Q: What does PBEsol + Boltzmann transport give for RhAl (110) face, CsCl-type, carrying 6.0 deposited nitrogen atoms per square nanometre, put down at random and annealed (mean of 2 samples, 100 Å² surface cell) (remark: the same calculation in r2SCAN missed its lab check on pure metals; a wider cell would probably scatter more; some of the deposited atoms didn't stay)?
A: The diffuse scattering fraction 1 - p (0 for specular scattering) is 0.574, the ⟨Δρ·d⟩ per surface, average over current directions, thick film is 15.89 μΩ cm nm, the excess resistivity × film thickness per surface, thick-film limit, for current flow along [001] is 20.11 μΩ cm nm and the excess resistivity × film thickness per surface, thick-film limit, for current flow along [1-10] is 11.66 μΩ cm nm.

Task: estimate the B2GP-PLYP-D3(BJ)//ωB97X-D3(BJ) result for the dissociation of gaseous CoBr(CO)₃ into CoBr(CO)₂ and CO (remark: not checked against measurements; a ground state's spin is unsure).
Answer: BDE(0 K) 1.09 eV

Q: What does DD-PBE0 on HSE06 geometries give for the V(Si)–Oᵢ pair in 4H-SiC (space group P6₃mc) (4H polytype, charge -1, spin 1/2, on the hexagonal site of Si, about Cs symmetry, nucleus: Si with 4 C at 1.82 to 1.89 Å, 1.82 Å from the atom with the most spin, mean of 2 alike) (remark: the isotropic part lacks core polarization)?
A: The ²⁹Si Fermi contact term is 28.7 MHz and the ²⁹Si anisotropic HFCC A_aniso (A∥ = A_iso + 2A_aniso) is 0.64 MHz.

Q: What does HSE06 ΔSCF on r2SCAN+rVV10 geometries give for a Hf atom (in C9H24HfN3; bonded to 3 N, and to 3 O of the surface) of the adsorbed product of the step Hf(NEtMe)4 → Hf(NEtMe)3* + NEtMe* on pristine α-Al₂O₃(0001) (coverage 0.73 per nm²) (remark: its lab check passed, but had no case like this; its calibration, in a metal, may not carry over; the product may have lower forms; less sure, as electrons probably drifted into a level that the hole pulls down; less sure for a transition metal in a compound)?
A: The Hf 4f7/2 BE (vs. E_vac of the adsorbate-free surface, one-point calibration to experiment) is 21.67 eV.

Q: What does B3LYP-D4/C-PCM give for SiGe oxide etching by aqueous HF plus H₃O⁺ (cluster Si(OH)₃-OGe(OH)₃, Si-O bond broken) (3 further explicit waters, etchant at 1 mol/L, its parts already together, associative path) (remark: this method missed its lab check)?
A: The Gibbs energy change at 25 °C on going from the structure at the foot of the ωB97M-V barrier to the one at its top is 47.7 kJ/mol.

Q: What does ωB97M-V//ωB97X-D3(BJ) give for gaseous C3H13O4Si4 (SMILES C[SiH]1O[SiH]O[SiH](C)O[SiH](C)O1) (remark: not checked against measurements)?
A: The AEA is 1.71 eV.

Q: What does r2SCAN give for ordered As-for-Si substitution (1 per 16 Si sites) in Si (space group Fd-3m) (neutral Si15As cell of symmetry F-43m, in shear on (111) along [11-2], other stresses relaxed)?
A: The true shear stress at a shear strain of 21% is 6.72 GPa, the true shear stress at a shear strain of 24.5% is 7.56 GPa, the true shear stress at a shear strain of 28% is 8.05 GPa, the true shear stress at a shear strain of 31.5% is 8.38 GPa, the true shear stress at a shear strain of 35% is 8.70 GPa and the true shear stress at a shear strain of 36.7% is 8.72 GPa.

Q: What does HSE06 ΔSCF give for a C atom (bonded to 1 C at 1.65 Å and 3 Si at 1.92 to 1.93 Å; bonded to the added C; 6.3 Å into the 4H-SiC from the interface at the Si face (0001) of 4H-SiC) at C on Si's site (charge 0; 5.8 Å into the 4H-SiC from the interface at the Si face (0001) of 4H-SiC) in a stack of nitrogen-containing SiO₂ on the ±(0001) surfaces of 4H-SiC (remark: atoms' shifts narrowly missed their lab check; one small model of the interface)?
A: The C 1s core-level shift relative to the same atom in the defect-free structure is 0.69 eV.